Task: estimate the r²SCAN+rVV10 result for a monolayer of Ga2SeTe2 adopting the α-In2Se3 structure, layer sequence Te–Ga–Te–Ga–Se from top to bottom (the polar form is the one with its fourfold metal below, in a form with one fourfold metal, as in the polar form, but sheared, on the polar form's lattice) (remark: not checked against measurements; rough, as the gap is nearly or fully closed; the gap closes away from the polar form, so it's sensitive to the k-mesh; the polar form is unstable).
Answer: total energy referenced to the polar state -9.91 meV per 5-atom cell

Task: estimate the rev-vdW-DF2 result for CHCCCH adsorbed on Ir(100).
Answer: adsorption zero-point energy difference, adsorbed minus free state 0.05 eV, net Bader charge of the adsorbate -0.56 e, adsorption-induced work function shift Δφ for a surface area of 1.19 nm² per adsorbate -0.56 eV and largest harmonic frequency of the adsorbed species 3017 1/cm

Task: estimate the rev-vdW-DF2 result for Ta(NH2)(HI)I4 on N-terminated ε-TaN(10-11) (remark: some starts fell apart, so it may be short-lived).
Answer: Ta–N bond distance in the adsorbate 1.95 Å

Task: estimate the r2SCAN meta-GGA result for an In atom (bonded to 6 O; 3.86 Å from the defect) at an O vacancy holding one H (charge +1; as H on metal; the missing O was bonded to 1 In and 2 Ga; nearest metals Ga at 1.9 Å, Ga at 2.5 Å, In at 2.6 Å, In at 2.9 Å and Ga at 3.6 Å) in indium gallium oxide (amorphous, 2 In per 1 Ga) (remark: such values missed their lab check, which had only other elements; a learned potential made the glass; the sign means little, as η is near 1).
Answer: C_Q (e²qQ/h) of ¹¹⁵In 170 MHz and η (EFG) 0.99

Task: estimate the LAK on r²SCAN geometries result for Zn2SnO4 (P4122) with Sb on 6.25% of the Sn sites (7.7×10²⁰ cm⁻³) (periodic array of neutral dopants, at the undoped r2SCAN lattice, no spin-orbit coupling) (remark: not checked against measurements).
Answer: Fermi energy measured from the bottom of the conduction band for rigid filling of the undoped host bands with as many electrons 0.945 eV and density of states at the Fermi energy for a rigid-band model of the pristine host with equal electron density 1.5e+21 per eV per cm³

Q: What does r²SCAN+rVV10 give for the reaction Si-O + CH3OH → Si-OCH3 + H-O of one molecule with one Si-O bond in organosilicate glass (SiCOH) with CH2 as a quarter of its bridges (modelled as Si32C16O48H32) (at one 1.62 Å bond picked as typical, with the attacked Si bonded to 3 O and 1 C, and the leaving O to 2 Si at an angle of 133° to the bond) (remark: this method missed its lab check on reaction energies; the glass is a bond-switching model)?
A: The reaction energy ΔE referenced to the isolated molecule and the bare glass, negative if favorable is 1.03 eV.

Task: estimate the r²SCAN+rVV10//rev-vdW-DF2 result for Al(CH3)3 on Al/Ni-terminated NiAl(110) + 1.2 dmap/nm² precoverage (1.64 nm² cell, dmap: 1-dimethylamino-2-propoxide) (remark: the same calculation in rev-vdW-DF2 missed its lab check on clean surfaces; the layer rearranges into a lower form than its reference; the search may have missed a lower arrangement of the layer).
Answer: chemisorption or physisorption energy (negative if bound) -1.12 eV

Q: What does HSE06 on r²SCAN geometries give for a Ga atom (bonded to 5 O at 1.85 to 2.05 Å) in In-Ga-Zn oxide (amorphous, 2:3:1 metal atomic ratio) (sample 3, generated by quenching, no defect introduced) (remark: such values missed their lab check; a learned potential made the glass)?
A: The quadrupole interaction constant C_Q of the ⁷¹Ga nucleus is 7.5 MHz.

Task: estimate the r2SCAN meta-GGA result for an O atom (bonded to 1 In and 2 Ga; 3.66 Å from the defect) at an O vacancy (charge +2; the missing O was bonded to 3 Ga; nearest metals Ga at 1.8 Å, Ga at 2.0 Å, Ga at 2.3 Å, Ga at 2.5 Å and Ga at 3.2 Å) in amorphous In-Ga oxide (In:Ga = 1:5) (remark: such values missed their lab check; a learned potential made the glass; includes a lasting rearrangement of the glass).
Answer: ¹⁷O QCC (C_Q) 5.43 MHz and η (EFG) 0.34

Task: estimate the r²SCAN+rVV10 on rev-vdW-DF2 geometries result for an ordered monolayer of the aminosilane C22H49NSi (O-H* + R-SiMe2(NMe2) → O-SiMe2R* + HNMe2, R = octadecyl) on hydroxylated monoclinic HfO2(001) with 7.6 bridging OH per nm² (molecules packed at 2.53 per nm², 2 to a cell) (remark: this kind of calculation missed its lab check; such changes were mostly too negative).
Answer: change in work function after coating, taken as the vacuum-level step with band bending neglected -0.32 eV

Q: What does HSE06 on r²SCAN geometries give for an O atom (bonded to 2 Ga and 1 Zn at 1.86 to 2.06 Å) in gallium zinc oxide (amorphous, 1 Ga per 5 Zn) (sample 4, generated by quenching, no defect introduced) (remark: such values missed their lab check; a learned potential made the glass)?
A: The ¹⁷O QCC (C_Q) is 4.65 MHz.

Q: What does HSE06 on r²SCAN geometries give for an O atom (bonded to 1 In and 2 Ga; 3.60 Å from the defect) at interstitial H (charge -1; as H on metal; nearest metals Ga at 1.6 Å, In at 2.5 Å, Ga at 2.7 Å, Ga at 2.8 Å and In at 3.5 Å) in indium gallium oxide (amorphous, 1 In per 2 Ga) (remark: such values missed their lab check; a learned potential made the glass; usually not the lowest form at this charge; includes a lasting rearrangement of the glass)?
A: The ¹⁷O QCC (C_Q) is 5.05 MHz.